[ωB97X-D3(BJ)] product complex of the gas-phase silylation MoH2Cp2 + SiH4 → MoH2(SiH3)Cp + CpH, singlet: Mo-C distance (bond that the reaction breaks) = 2.21 Å, Mo-C Mayer bond order (bond that the reaction breaks) = 2.57, H-Si distance (bond that the reaction breaks) = 3.04 Å, H-Si Mayer bond order (bond that the reaction breaks) = 0.00, Mo-Si distance (bond that the reaction forms) = 2.47 Å, Mo-Si Mayer bond order (bond that the reaction forms) = 0.78
[r2SCAN on PBEsol geometries] OsSi (space group Pm-3m), randomly placed Si atoms on Os sites, 6.1 per 100 lattice sites, or 12% of the Os sites (remark: many defects may have changed form on relaxing): rough share of the projected density of states at the Fermi level (on Si) = 30 %, rough share of the projected density of states at the Fermi level (on Os) = 70 %
[HISS] missing O atom near the interface of amorphous Al2O3 with amorphous In3GaZn2O8, 2.1 Å into the amorphous Al2O3 from interface 2, total charge +2, reaction: H in the O vacancy + H on a nearby anion → the vacancy + H2 (remark: one path at one site in one model; not checked against measurements): reverse barrier = 0.91 eV
[HSE06//r2SCAN+rVV10] a rearranged form of bare monoclinic HfO2(001), after replacing 11.4 O per nm² by S, 1.05 nm² cell (remark: a rebuilt layer, which a real surface needn't reach): shift of the vacuum level from the unmodified surface (against the potential deep in the slab) = 0.35 eV
[r2SCAN+rVV10] bare NiO(100) surface, etch step *Ni + *OH + HCl(g) → *Ni-Cl + H2O(g) (HCl turning OH into H2O; once the site has reacted with 1 HCl), 1.38 nm² cell (remark: no Hubbard U): length of the new Ni-Cl bond in the product = 2.26 Å
[HSE06 on r2SCAN geometries] a-InGaZnO (In:Ga:Zn = 2:1:1), In atom (bonded to 5 O; 3.91 Å from the defect) at interstitial H (charge -1; as a hydroxyl; nearest metals In at 2.8 Å, In at 2.8 Å, In at 2.9 Å, In at 3.0 Å and In at 3.1 Å) (remark: such values missed their lab check, which had only other elements; a learned potential made the glass; it may ionize in a larger cell; metals trap two of the electrons, and in HSE06 such forms are almost never as stable as charge +1; includes a lasting rearrangement of the glass): quadrupole coupling C_Q of ¹¹⁵In = 210 MHz
[r2SCAN] Pt2Si (space group I4/mmm), in tension along [110], other stresses relaxed (remark: this method missed its lab check): ratio of the ideal strength to the Young's modulus = 0.018
[LAK on r2SCAN geometries] low-density non-crystalline InGaZnO4 (mass density 4.75 g/cm³), In atom (bonded to 4 O; 2.50 Å from the defect) at interstitial H (charge -1; as H on metal; nearest metals Zn at 1.6 Å, In at 2.5 Å, Zn at 2.7 Å, Zn at 3.0 Å and In at 3.1 Å) (remark: such values missed their lab check, which had only other elements; a learned potential made the glass; usually not the lowest form at this charge; includes a lasting rearrangement of the glass): quadrupole coupling C_Q of ¹¹⁵In = -349 MHz
[B2GP-PLYP-D3(BJ)//ωB97X-D3(BJ)] gas-phase negative ion formation via e⁻ + RuOCl2 → RuOCl + Cl⁻ (remark: not checked against measurements; a ground state's spin is unsure): thermochemical threshold energy at 0 K = 0.24 eV
[RPBE] Al (space group Fm-3m), Zr on Al's site (remark: the same calculation in PBEsol missed its lab check): relaxation volume = 8.2 Å³, slope of the formation energy with tensile biaxial strain in the (111) plane = -42 meV/%, slope of the formation energy with tensile strain under uniaxial stress along [100] = -11 meV/%
[transition-state theory on ωB97M-V//r2SCAN+rVV10] OH-terminated amorphous Al2O3 (7.2 OH nm⁻²), reaction O-H* + RuCpEt(CO)2 → O-RuEt(CO)2* + CpH (RuCpEt(CO)2 = dicarbonyl(cyclopentadienyl)(ethyl)ruthenium), 1.11 nm² cell, gas at 10 Pa (remark: r2SCAN+rVV10 missed its lab check on sticking probabilities; a higher saddle may lie on the way; includes a surface proton's move; one patch of a glass that a learned potential made; the slab has a lower form): log10 of the net rate per site in s⁻¹, ignoring competing reactions (150 °C) = -9.1, log10 of the net rate per site in s⁻¹, ignoring competing reactions (250 °C) = -7.7, log10 of the net rate per site in s⁻¹, ignoring competing reactions (350 °C) = -6.8, log10 of the net rate per site in s⁻¹, ignoring competing reactions (450 °C) = -6.0
[PBEsol] yttrium-doped wurtzite AlN (16.7% of cation sites), (0001) film at +1% biaxial strain, one quasi-random Al40Y8N48 cell, uniform polarization reversal through the layered hexagonal structure (remark: the same calculation in r2SCAN+rVV10 missed its lab check; real films switch at far lower fields): intrinsic coercive field from the path's steepest slope (forward) = 26.0 MV/cm, intrinsic coercive field from the path's steepest slope (backward) = 25.8 MV/cm
[one-shot HSE06 on r2SCAN+rVV10 orbitals and geometries] a free-standing (010) film of 6 cation layers cut from monoclinic (P21/c) ZrO2, with 3 H2O taken up on each face per 27 Å² cell (remark: not checked against measurements; some molecules are loosely bound and turn easily; sensitive to the arrangement of H; the k-mesh can miss a band edge): electron affinity (from the bulk band edge, mean of both faces) = 1.19 eV
[HSE06 on r2SCAN geometries] a-InGaZnO (In:Ga:Zn = 3:1:2), O atom (bonded to 1 In, 1 Ga and 1 Zn; 2.89 Å from the defect) at an O vacancy holding one H (charge +1; as H on metal; the missing O was bonded to 4 In; nearest metals In at 2.0 Å, In at 2.3 Å, In at 2.4 Å, In at 2.4 Å and In at 3.4 Å) (remark: such values missed their lab check; a learned potential made the glass; the structure isn't a minimum in HSE06; includes a lasting rearrangement of the glass; the sign means little, as η is near 1): quadrupole coupling C_Q of ¹⁷O = 2.80 MHz
[DD-PBE0 on r2SCAN+rVV10 geometries] TiO2 in the rutile structure with Zr occupying 3 of the Ti sites in 8 formula units, one quasi-random cell, stress-free, space group Cm (remark: not checked against measurements): computed band gap = 3.63 eV
[PBEsol] wurtzite GaN co-doped with Zn (16.7% of cation sites) and Si (16.7% of cation sites), stress-free, one quasi-random Ga32Zn8Si8N48 cell (remark: not checked against measurements): longitudinal sound speed along c at open circuit = 8.15 km/s